Computed values

M06-SX predicts that YPt2Li in No. 139 has a calculated band gap Eg of 0.00 eV. rVV10 gives HfMoSe2Te2 in No. 164 (on the lattice of HfZrSe2Te2) a lowest ω_opt(Γ) (< 0 if imaginary) of 18.94 1/cm. WC predicts that AgSO4 in P-1 (+3% biaxial strain in the (010) plane, other dimensions held) has a DOS within ~0.4 eV of EF of 0.330 states/eV per atom, a total energy per atom referenced to zero strain of 4.693 meV atom⁻¹ and an average in-plane normal stress (+ tensile, − compressive) of 1.740 GPa. r²SCAN+rVV10 predicts that magnesium molybdate in No. 63 has an a-axis lattice constant of 5.729 Å, a unit cell dimension b of 8.548 Å, a cell parameter along the c axis of 6.289 Å, a density of 3.974 g/cm3, a mean nearest-neighbour (NN) spacing of 1.810 Å and a shortest interatomic distance involving Mo of 1.733 Å. r2SCAN gives calcium fluorosilicate in No. 225 an average volume per atom of 15.2 Å3/atom. PET-OMAD-S (machine-learned potential) predicts that ZrTiN2 in No. 187 has a Voigt–Reuss–Hill shear modulus of 140.8 GPa, a Young's modulus (Voigt–Reuss–Hill average) of 351.6 GPa, an elastic tensor component C11 of 437.1 GPa, an elastic tensor component C12 of 146.5 GPa, an elastic tensor component C13 of 104.3 GPa and an elastic tensor component C33 of 510.7 GPa. r2SCAN predicts that B3Al2P2Sb3 in No. 160 has an average volume per atom of 19.2 Å3/atom. PBEsol gives barium hexafluorostannate in No. 225 (-0.8% biaxial strain in the (001) plane) (remark: without LO-TO splitting) a highest phonon wavenumber at q = 0 (without LO–TO splitting) of 592 1/cm.